Computed values

Pca2_1 Hf0.5Zr0.5O2(001) ferroelectric capacitor with RuAl(110) top and bottom electrodes in short circuit, 8 cation planes thick, ordered alloy, CsCl-type RuAl strained to fit the film, abrupt single-domain model, polarization counted from cubic fluorite, with 1/2 F added for each outermost cation at its top interface, polarized toward the top interface | RPBE on r²SCAN+rVV10 geometries (remark: not checked against measurements; includes any change in the interface's reconstruction) | energy change from the stoichiometric interface (relative to F2 at 0 K, uncorrected): -3.63 eV per F added
parallel-plate capacitor of wurtzite-type AlN(0001) with both Pt(111) plates grounded, 8 cation planes thick, fcc Pt strained to fit the film, single domain, with 1/3 F added for each outermost cation at its top interface, polarized away from the top interface | r²SCAN+rVV10 (remark: not checked against measurements; an interface reacted; an electrode reconstructed in the reference capacitor; includes any change in the interface's reconstruction) | energy change from the stoichiometric interface (relative to F2 at 0 K, uncorrected): -1.53 eV per F added